First-principles data

HSE06 predicts that the (010) surface of Sr2LuNbO6 in P21/c (8.7 Å film) has an ionisation energy of 6.48 eV.

r²SCAN+SOC gives the hexagonal MoN2Zn(11-20) surface in P63mc, #186 (slab thickness = 4.3 Å) an ionisation energy of 4.76 eV.

In experiments on CuSbS2 (Pnma), the ionisation energy is 4.98 eV (XPS). r²SCAN predicts that the (001) surface of CuSbS2 in C2/c (8.0 Å film) has an ionisation energy of 4.95 eV.

HSE06 gives the monoclinic CoRhSe4Ti(010) surface in Cm, #8 (slab thickness = 5.2 Å) an ionisation energy of 5.49 eV.

r²SCAN gives the tetragonal Ca4PbTe5(100) surface in I4/mmm, #139 (slab thickness = 4.5 Å) an ionisation energy of 5.11 eV.

rVV10 predicts that a two-dimensional crystal of orthorhombic CoC4N2H4Cl2 in Cmmm, #65 (3 ML) (remark: doubtful) has an ionisation energy of 4.61 eV.

r²SCAN gives a zinc-for-antimony substitution (Zn_Sb) in a sheet of BO3Sb (1 out of 6) (remark: doubtful) an ionisation energy of 6.25 eV.

HSEsol+SOC predicts that the orthorhombic AlGaSb2(100) surface in Pmn21, #31 (slab thickness = 4.3 Å) has an ionisation energy of 5.59 eV.

rVV10 gives a two-dimensional crystal of orthorhombic STeW in Imm2, #44 (layer count 1) an ionisation energy of 5.08 eV.

PBEsol predicts that the orthorhombic CdHg4SeTe4(100) surface in Imm2, #44 (slab thickness = 9.1 Å) has an ionisation energy of 5.00 eV.

TASK gives the (100) surface of Pb2SeTe in Pmmn (17.7 Å film) an ionisation energy of 4.64 eV.

r²SCAN+rVV10 predicts that the tetragonal AlI4Na(100) surface in I-4, #82 (slab thickness = 10.7 Å) has an ionisation energy of 6.79 eV.